Simulation summary

Li₄UO₅ (I4/m, tetragonal), point defect V_{Li} | r2SCAN with HSE06 band edges (remark: further charges may be stable) | number of unpaired electrons in the 0 charge state: 1 | number of unpaired electrons in the -1 charge state: 0.00
Mg₂CdSe₃ (Cc, monoclinic), point defect Co_{Mg}, 4a position with (x, y, z) = (0, 0.08, 0) | r2SCAN+rVV10 with HSE06 band edges | number of unpaired electrons in the +1 charge state: 4 | number of unpaired electrons in the 0 charge state: 3 | number of unpaired electrons in the -1 charge state: 2
Al₄SbAs₃ (P4̄3m, cubic), point defect Asᵢ | r2SCAN+rVV10 with HSE06 band edges | number of unpaired electrons in the +1 charge state: 0.00 | number of unpaired electrons in the 0 charge state: 1 | number of unpaired electrons in the -1 charge state: 0.00
LaTmO₃ (Pnma, orthorhombic), point defect Ce_{La} | r2SCAN with HSE06 band edges | number of unpaired electrons in the +1 charge state: 0.00 | number of unpaired electrons in the 0 charge state: 1 | number of unpaired electrons in the -1 charge state: 2
La₃AgSiS₇ (P6₃, hexagonal), point defect V_{Ag} | r2SCAN with HSE06 band edges | number of unpaired electrons in the +1 charge state: 2 | number of unpaired electrons in the 0 charge state: 1 | number of unpaired electrons in the -1 charge state: 0.00
magnesium selenate (Cmcm, orthorhombic), point defect N_{O}, Wyckoff position 8g (0.25, 0.47, 0.25) | r2SCAN with HSE06 band edges (remark: further charges may be stable) | number of unpaired electrons in the 0 charge state: 1 | number of unpaired electrons in the -1 charge state: 0.00
MgZn₂(AsO₄)₂ (P2₁/c, monoclinic), point defect N_{O}, reduced coordinates (0.21, 0.57, 0.14), position 4e | r2SCAN with HSE06 band edges (remark: further charges may be stable) | number of unpaired electrons in the 0 charge state: 1 | number of unpaired electrons in the -1 charge state: 0.00
BeSiAsP (Cc, monoclinic), point defect V_{P} | r2SCAN with HSE06 band edges | number of unpaired electrons in the +1 charge state: 0.00 | number of unpaired electrons in the 0 charge state: 1 | number of unpaired electrons in the -1 charge state: 0.00
Ru2HfSi (Fm-3m), interstitial H | r2SCAN with HSE06 band edges | number of unpaired electrons in the +1 charge state: 0.00 | number of unpaired electrons in the 0 charge state: 1
GeIrSe (P2₁, monoclinic), point defect V_{Se}, 2a position with (x, y, z) = (0.15, 0.75, 0.62) | r2SCAN with HSE06 band edges (remark: further charges may be stable) | number of unpaired electrons in the 0 charge state: 0.00 | number of unpaired electrons in the -1 charge state: 1 | number of unpaired electrons in the -2 charge state: 0.00
BiB₂O₄F (P3₂, trigonal), point defect S_{F} | r2SCAN with HSE06 band edges | number of unpaired electrons in the +2 charge state: 1 | number of unpaired electrons in the +1 charge state: 0.00 | number of unpaired electrons in the 0 charge state: 1 | number of unpaired electrons in the -1 charge state: 0.00
CuAlGeS₄ (I4̄, tetragonal), point defect V_{Al} | r2SCAN with HSE06 band edges (remark: further charges may be stable) | number of unpaired electrons in the -1 charge state: 0.00 | number of unpaired electrons in the -2 charge state: 1 | number of unpaired electrons in the -3 charge state: 0.00
orthorhombic calcium titanium trioxide (Pnma, orthorhombic), point defect Ca_{Ti} | r2SCAN with HSE06 band edges (remark: further charges may be stable; By its imaginary polar vibration the perfect crystal would distort at 0 K, and these numbers are for the undistorted form) | number of unpaired electrons in the 0 charge state: 0.00 | number of unpaired electrons in the -1 charge state: 1 | number of unpaired electrons in the -2 charge state: 0.00
aluminium antimonide, point defect Sbᵢ | r2SCAN+rVV10 with HSE06 band edges (remark: further charges may be stable) | number of unpaired electrons in the +3 charge state: 0.00 | number of unpaired electrons in the +1 charge state: 0.00 | number of unpaired electrons in the 0 charge state: 1 | number of unpaired electrons in the -1 charge state: 0.00
strontium scandate (Pnma, orthorhombic), point defect V_{Sr} | r2SCAN with HSE06 band edges | number of unpaired electrons in the +1 charge state: 1 | number of unpaired electrons in the 0 charge state: 0.00 | number of unpaired electrons in the -1 charge state: 1 | number of unpaired electrons in the -2 charge state: 0.00
CaSc2TiO6 (R3), interstitial H | r2SCAN with HSE06 band edges | number of unpaired electrons in the +1 charge state: 0.00 | number of unpaired electrons in the 0 charge state: 1 | number of unpaired electrons in the -1 charge state: 0.00
YScO3 (P63cm), Zr on Sc's site | r2SCAN with HSE06 band edges | number of unpaired electrons in the +1 charge state: 0.00 | number of unpaired electrons in the 0 charge state: 1 | number of unpaired electrons in the -1 charge state: 0.00
La₆MoO₁₂ (R3̄, rhombohedral), point defect La_{Mo} | r2SCAN with HSE06 band edges (remark: further charges may be stable) | number of unpaired electrons in the -1 charge state: 0.00 | number of unpaired electrons in the -2 charge state: 1 | number of unpaired electrons in the -3 charge state: 0.00
alpha-SrCN2 (Pnma), Sr vacancy | r2SCAN with HSE06 band edges (remark: further charges may be stable) | number of unpaired electrons in the 0 charge state: 0.00 | number of unpaired electrons in the -1 charge state: 1 | number of unpaired electrons in the -2 charge state: 0.00
chalcopyrite MgSnP₂, point defect Li_{Mg} | r2SCAN with HSE06 band edges | number of unpaired electrons in the 0 charge state: 1 | number of unpaired electrons in the -1 charge state: 0.00
SrCa₈As₆ (R3̄, rhombohedral), point defect Asᵢ | r2SCAN+rVV10 with HSE06 band edges | number of unpaired electrons in the +1 charge state: 0.00 | number of unpaired electrons in the 0 charge state: 1 | number of unpaired electrons in the -1 charge state: 0.00 | number of unpaired electrons in the -2 charge state: 1 | number of unpaired electrons in the -3 charge state: 0.00
bismuth(V) fluoride (I4/m, tetragonal), point defect Sb_{Bi} | r2SCAN+rVV10 with HSE06 band edges | number of unpaired electrons in the +1 charge state: 1 | number of unpaired electrons in the 0 charge state: 0.00
h-boron nitride (P6₃/mmc, hexagonal), point defect Mn_{B} | r2SCAN+rVV10 with HSE06 band edges | number of unpaired electrons in the +1 charge state: 3 | number of unpaired electrons in the 0 charge state: 4 | number of unpaired electrons in the -1 charge state: 5 | number of unpaired electrons in the -2 charge state: 4
alpha-PbO2-type titanium(IV) oxide, point defect Tiᵢ | r2SCAN with HSE06 band edges (remark: further charges may be stable) | number of unpaired electrons in the +4 charge state: 0.00 | number of unpaired electrons in the +3 charge state: 1 | number of unpaired electrons in the +2 charge state: 0.00 | number of unpaired electrons in the +1 charge state: 1
Ga2SiS (I-42d), Mg on Ga's site | r2SCAN with HSE06 band edges | number of unpaired electrons in the +1 charge state: 0.00 | number of unpaired electrons in the 0 charge state: 1 | number of unpaired electrons in the -1 charge state: 0.00
AgBi₃O₂(PO₄)₂ (P1, triclinic), point defect Pb_{Bi}, 1a position with (x, y, z) = (0.18, 0.59, 0.07) | r2SCAN with HSE06 band edges (remark: further charges may be stable) | number of unpaired electrons in the 0 charge state: 1 | number of unpaired electrons in the -1 charge state: 0.00
Be₂PN₃ (Cmc2₁, orthorhombic), point defect Mn_{Be} | r2SCAN with HSE06 band edges | number of unpaired electrons in the -3 charge state: 2
Li4GeO4 (Cmcm), Al on Ge's site | r2SCAN with HSE06 band edges (remark: further charges may be stable) | number of unpaired electrons in the 0 charge state: 1 | number of unpaired electrons in the -1 charge state: 0.00
mazorite (tribasic barium phosphate), point defect Y_{Ba}, 3a position with (x, y, z) = (0, 0, 0) | r2SCAN with HSE06 band edges | number of unpaired electrons in the +1 charge state: 0.00 | number of unpaired electrons in the 0 charge state: 1 | number of unpaired electrons in the -1 charge state: 0.00 | number of unpaired electrons in the -3 charge state: 0.00
bismuth orthogermanate (I4̄3d, cubic), point defect Biᵢ | r2SCAN with HSE06 band edges | number of unpaired electrons in the +3 charge state: 0.00 | number of unpaired electrons in the +1 charge state: 0.00 | number of unpaired electrons in the -1 charge state: 0.00 | number of unpaired electrons in the -2 charge state: 1 | number of unpaired electrons in the -3 charge state: 0.00
SrZr(PO₄)₂ (P1̄, triclinic), point defect Li_{Sr} | r2SCAN with HSE06 band edges (remark: further charges may be stable) | number of unpaired electrons in the 0 charge state: 1 | number of unpaired electrons in the -1 charge state: 0.00
half-Heusler ScPtSb (F4̄3m, cubic), point defect V_{Pt} | r2SCAN with HSE06 band edges (remark: further charges may be stable) | number of unpaired electrons in the 0 charge state: 0.00 | number of unpaired electrons in the -1 charge state: 1